First-principles data

With GGA-PBEsol, we obtain for GaMgPt$_2$ [P4/mmm] a DOS near E$_F$ (about ±0.4 eV) of 0.245 states/eV per atom.

Calculations on Zr4PtAg [P4/mmm] with BEEF-vdW yield a DOS near E$_F$ (about ±0.4 eV) of 0.661 states/eV per atom.

With GGA-PBEsol, we obtain for Ta substituting for Ca in SrCaGaSi [Amm2] (1 in 7) (remark: doubtful: it relaxed to a cell whose proportions differ from the given one's by over 8%) a DOS near E$_F$ (about ±0.4 eV) of 0.518 states/eV per atom.

With HSE06, we obtain for Pd$_2$Se$_3$ [R$\bar{3}$c] a DOS near E$_F$ (about ±0.4 eV) of 0.408 states/eV per atom.

Calculations on Ge$_2$NiZr$_2$ [C2/m] with LDA yield a DOS near E$_F$ (about ±0.4 eV) of 0.537 states/eV per atom.

Calculations on Te substituting for Cl (site 1 of 2) in Cs2AgPbCl6 [I4/m] (1 in 18) with optPBE-vdW yield a DOS near E$_F$ (about ±0.4 eV) of 0.307 states/eV per atom.

With MS-B86bl, we obtain for GeHf$_2$Si$_2$TiZr$_3$ [Amm2] a DOS near E$_F$ (about ±0.4 eV) of 0.659 states/eV per atom.

Calculations on Sc$_{\mathrm{Ta}}$ (site 2 of 2) in C$_4$MoTa$_4$V [P$\bar{1}$] (1 in every 12 substituted) with GGA-PBEsol yield a DOS near E$_F$ (about ±0.4 eV) of 0.500 states/eV per atom.

Calculations on As$_7$Pb$_2$Sb$_7$Y$_{12}$ [P$\bar{1}$] (near pair) with HSE06 yield a DOS near E$_F$ (about ±0.4 eV) of 0.244 states/eV per atom.

Calculations on W$_{\mathrm{Hf}}$ in Hf$_2$Mg$_3$ [R$\bar{3}$m] (1 in every 14 substituted) with r²SCAN yield a DOS near E$_F$ (about ±0.4 eV) of 0.604 states/eV per atom.

With r2SCAN+D3(BJ), we obtain for Bi$_{\mathrm{Nb}}$ (next to 3 S and 3 Se) in Nb$_2$S$_7$SeSn$_2$ [P3m1] (1 in every 6 substituted) a DOS near E$_F$ (about ±0.4 eV) of 0.342 states/eV per atom.

With LDA, we obtain for a neutral Cu-on-Rh antisite in MgRhCu2 [P4/mmm] (32-atom cell) a DOS near E$_F$ (about ±0.4 eV) of 0.420 states/eV per atom.

With r2SCAN+SOC, we obtain for Ir$_3$Te$_8$ [R$\bar{3}$] a DOS near E$_F$ (about ±0.4 eV) of 0.330 states/eV per atom.

Calculations on CoMoTi$_2$ [P4/mmm] with r²SCAN yield a DOS near E$_F$ (about ±0.4 eV) of 0.816 states/eV per atom, a degree of spin polarisation around E$_F$ of 3.11 % and a maximum site-projected spin moment of 1.228 μB.

With r²SCAN, we obtain for Ag$_2$Co$_5$CuNi$_4$ [Cm] a DOS near E$_F$ (about ±0.4 eV) of 0.848 states/eV per atom, a degree of spin polarisation around E$_F$ of -66.65 % and a maximum site-projected spin moment of 2.050 μB.

With GGA-PBEsol, we obtain for Ir substituting for Ru in Zr2RuZn [P4/mmm] (1 in 8) a DOS near E$_F$ (about ±0.4 eV) of 0.616 states/eV per atom.

With HSE06, we obtain for neutral V$_{\mathrm{Ti}}$ in NTi$_2$Zr [Cmmm] (cell size N$_{atoms}$ = 36) a DOS near E$_F$ (about ±0.4 eV) of 0.483 states/eV per atom.

With r2SCAN+SOC, we obtain for neutral V$_{\mathrm{Nb}}$ (site 4 of 5) in InNb$_{12}$Pd$_3$ [Pmmm] (cell size N$_{atoms}$ = 32) a DOS near E$_F$ (about ±0.4 eV) of 0.996 states/eV per atom.

With GGA-PBEsol, we obtain for LaO$_4$Sc$_2$ [Fd$\bar{3}$m] a DOS near E$_F$ (about ±0.4 eV) of 0.382 states/eV per atom.

Calculations on neutral Al$_{\mathrm{Ag}}$ in AgAlCuTi [P4mm] (cell size N$_{atoms}$ = 32) with r²SCAN yield a DOS near E$_F$ (about ±0.4 eV) of 0.598 states/eV per atom.

Calculations on Fe$_{\mathrm{Co}}$ (site 2 of 2) in Co$_4$Hf$_3$Si$_6$Zr$_3$ [Amm2] (1 in every 12 substituted) with r2SCAN+rVV10 yield a DOS near E$_F$ (about ±0.4 eV) of 0.700 states/eV per atom.

Calculations on Cu$_4$Ga$_3$SnSr$_2$ [P$\bar{4}$m2] with rev-vdW-DF2 yield a DOS near E$_F$ (about ±0.4 eV) of 0.462 states/eV per atom.

Calculations on Fe$_2$Si [P$\bar{3}$m1] with WC yield a DOS near E$_F$ (about ±0.4 eV) of 0.686 states/eV per atom, a degree of spin polarisation around E$_F$ of 23.19 % and a maximum site-projected spin moment of 2.509 μB.

Calculations on neutral B$_{\mathrm{i}}$ in Hf$_4$NO [P$\bar{1}$] (cell size N$_{atoms}$ = 36) with LDA yield a DOS near E$_F$ (about ±0.4 eV) of 0.462 states/eV per atom.

With GGA-PBEsol, we obtain for Bi$_2$Pd [Pa$\bar{3}$] a DOS near E$_F$ (about ±0.4 eV) of 0.462 states/eV per atom.

With r²SCAN, we obtain for In$_{\mathrm{V}}$ in a sheet of HfS$_2$Se$_2$V (1 in every 6 substituted) a DOS near E$_F$ (about ±0.4 eV) of 0.322 states/eV per atom, a degree of spin polarisation around E$_F$ of 76.04 %, a total spin magnetic moment of the cell of 4.077 μB and a maximum site-projected spin moment of 1.536 μB.

Calculations on Ga$_2$Mg$_5$Rh$_4$ [P$\bar{1}$] with GGA-PBEsol yield a DOS near E$_F$ (about ±0.4 eV) of 0.273 states/eV per atom, a Hill-averaged shear modulus G$_H$ of 42.93 GPa, a VRH Young's modulus of 113.7 GPa, a Hill-averaged Poisson ratio of 0.324, a longitudinal sound velocity v$_l$ (polycrystalline) of 5.092 km/s and a S-wave velocity of the polycrystalline material of 2.598 km/s.

Calculations on neutral Mo$_{\mathrm{i}}$ in MoPt$_2$Si$_3$ [Pmc2$_1$] (cell size N$_{atoms}$ = 24) with TM yield a DOS near E$_F$ (about ±0.4 eV) of 0.304 states/eV per atom.

With BEEF-vdW, we obtain for NiZn$_{13}$ [C2/m] a DOS near E$_F$ (about ±0.4 eV) of 0.233 states/eV per atom.

With r2SCAN+D3(BJ)-ATM, we obtain for AsGa$_5$InN$_5$ [Cm] a DOS near E$_F$ (about ±0.4 eV) of 0.043 states/eV per atom.

With r²SCAN, we obtain for Bi$_3$Sb$_5$Sc$_{10}$Te$_2$ [Amm2] a DOS near E$_F$ (about ±0.4 eV) of 0.314 states/eV per atom and an E$_{mix}$ (ref. Sc$_5$Bi$_4$Te and Sc$_5$Sb$_4$Te, both I4/mmm) of 1.851 meV atom⁻¹.

Calculations on a neutral Nb vacancy in NbIrCo2 [P4/mmm] (32-atom cell) with mBEEF yield a DOS near E$_F$ (about ±0.4 eV) of 0.877 states/eV per atom.